Calculated properties

crystal  symmetry  case  lab value  theory  calculated band gap [eV]
cubic potassium fluoride  Fm-3m  ε_[001] = -1%, uniaxial  unstrained KF (Fm-3m): band gap = 10.8 eV  r²SCAN+D3(BJ)-ATM  7.01
tetragonal NbSnC2  P-4m2  -  -  r2SCAN  0.00
tetragonal HfZr3O8  P-4m2  (001) biaxial strain, ε = +3%  -  BLYP  3.52
CdSiCl6  -  freestanding sheet  -  LDA  3.59
TiMo2SnSe8  C2/m  -3% uniaxial strain along [001], other dimensions held  -  PBEsol  0.00
CuAu-ordered Ga2SbAs  -  (100) biaxial strain, ε = +0.75%  unstrained GaAs0.5Sb0.5 (alloy, F-43m): band gap = 0.81 eV  PBE  0.00
Na2TaNbO6  R-3  -  -  HSE06  3.68
rhombohedral KNbO3  R3m  -  -  WC  2.41